{"compound": "SiMe3Cl adsorbed on AlN(0001), with three F for every four top Al atoms", "system": "adsorbed without dissociation, 1.00/nm²", "method": "r2SCAN+rVV10", "remark": "the slab has an unscreened polarization field; at best metastable, as a reacted form is lower in r2SCAN+rVV10; a bond of the surface opens", "shortest bond from adsorbate C to surface Al [Å]": 2.35, "shortest bond from adsorbate Cl to surface Al [Å]": 2.33, "largest change in Si-Cl bond length on adsorption [Å]": 0.067, "largest change in Si-C bond length on adsorption [Å]": -0.023, "largest change in C-H bond length on adsorption [Å]": 0.015}